Formula	Symmetry	Case	Method	Remark	Surface energy γ [J m-2]	lab value
Ba$_2$TiNbS$_6$(10-10) surface	P-3m1, No. 164	d$_{slab}$ = 5.8 Å	MACE-MPA-0 (machine-learned potential)	-	0.28	-
rutile vanadium(IV) oxide(100) surface	-	d$_{slab}$ = 11.5 Å	vdW-DF-cx	doubtful: it includes the strain energy of another functional's geometry	0.98	-
ScGa(110) surface	Pm-3m, No. 221	d$_{slab}$ = 14.2 Å	r2SCAN	doubtful: it includes the strain energy of another functional's geometry	1.22	-
NiAs-type chromium(II) telluride(11-20) surface	-	d$_{slab}$ = 8.1 Å	LDA	doubtful: it includes the strain energy of another functional's geometry	0.82	-
WMoN(110) surface	I4$_1$md, No. 109	d$_{slab}$ = 4.5 Å	PBE	-	2.86	-
rhombohedral tetraaluminium tricarbide(10-11) surface	R-3m, No. 166	d$_{slab}$ = 11.5 Å	SevenNet-0+D3(BJ) (machine-learned potential)	-	1.89	-
Cd3S2Se	Imm2	(100) surface, 8.4 Å film	Stillinger-Weber (force field)	-	0.87	-
TiVO$_4$(100) surface	P-42$_1$m, No. 113	d$_{slab}$ = 9.1 Å	MACE-MPA-0 (machine-learned potential)	-	0.60	-
ScNbGa$_2$Sb$_2$(010) surface	Amm2, No. 38	d$_{slab}$ = 7.9 Å	PBEsol	-	1.15	-
CaCuP(11-20) surface	P6$_3$/mmc, No. 194	d$_{slab}$ = 8.0 Å	r2SCAN	-	1.20	-
InAlO$_3$(10-10) surface	P6$_3$/mmc, No. 194	d$_{slab}$ = 5.6 Å	MACE-MPA-0 (machine-learned potential)	-	0.75	-
CdZnTe$_2$(010) surface	Cm, No. 8	d$_{slab}$ = 11.1 Å	PBEsol	-	0.29	-
Pb2SeTe	R-3m	(11-20) surface, 6.8 Å film	PET-MAD-S 1.6 (machine-learned potential)	-	0.53	-
cubic K2PtBr6	Fm-3m	(111) surface, 11.5 Å film	PW91	doubtful: it includes the strain energy of another functional's geometry	0.04	-
rock-salt titanium(III) nitride(110) surface	-	d$_{slab}$ = 10.5 Å	LDA	doubtful: it includes the strain energy of another functional's geometry	3.35	-
TiNbO$_4$(010) surface	Pnc2, No. 30	d$_{slab}$ = 4.7 Å	r2SCAN	doubtful: it includes the strain energy of another functional's geometry	1.54	-
GaAlNP(11-20) surface	R3m, No. 160	d$_{slab}$ = 3.5 Å	MACE-MPA-0 (machine-learned potential)	-	0.57	-
GaAlP2	P3m1	(11-20) surface, 9.7 Å film	PBE	-	0.73	-
BaLiTeF(100) surface	P4/nmm, No. 129	d$_{slab}$ = 4.5 Å	PBE	doubtful: it includes the strain energy of another functional's geometry	0.46	-
PtNiSi$_2$(100) surface	Pmn2$_1$, No. 31	d$_{slab}$ = 7.0 Å	r2SCAN	doubtful: it includes the strain energy of another functional's geometry	1.72	-
InGaAlP$_3$(11-20) surface	P3m1, No. 156	d$_{slab}$ = 6.0 Å	PET-OMAD-S (machine-learned potential)	-	0.85	-
Ru$_2$B$_3$(10-10) surface	P6$_3$/mmc, No. 194	d$_{slab}$ = 5.0 Å	r2SCAN+D3(BJ)-ATM	-	2.91	-
face-centered cubic palladium(111) surface	-	d$_{slab}$ = 4.5 Å	PBEsol	-	1.68	Pd (fcc, Fm-3m): mean surface energy 2.1 J/m²
SrPdPtAs$_2$(110) surface	P4/nmm, No. 129	d$_{slab}$ = 4.4 Å	PET-OMat-S (machine-learned potential)	-	0.56	-
HfSnO$_4$(100) surface	P2$_1$/m, No. 11	d$_{slab}$ = 11.3 Å	LDA	doubtful: it includes the strain energy of another functional's geometry	1.76	-
PbSnSe$_2$(11-20) surface	R-3m, No. 166	d$_{slab}$ = 8.7 Å	PET-OMAD-S (machine-learned potential)	-	0.31	-
RuNiAl$_2$(110) surface	P4/mmm, No. 123	d$_{slab}$ = 8.4 Å	PBEsol	-	2.20	-
PdSn4	Ccce	(110) surface, 8.4 Å film	WC	doubtful: it includes the strain energy of another functional's geometry	0.65	-
InGaTe2	R-3m	(11-20) surface, 4.2 Å film	BLYP	doubtful: it includes the strain energy of another functional's geometry	-0.23	-
Ni$_2$SeS(11-20) surface	P-6m2, No. 187	d$_{slab}$ = 7.1 Å	BLYP	doubtful: it includes the strain energy of another functional's geometry	-0.41	-
AlBN2	R3m	(11-20) surface, 8.5 Å film	PBEsol	-	1.34	-
LaNi$_2$Ge$_2$(100) surface	I4/mmm, No. 139	d$_{slab}$ = 6.2 Å	LDA	doubtful: it includes the strain energy of another functional's geometry	1.59	-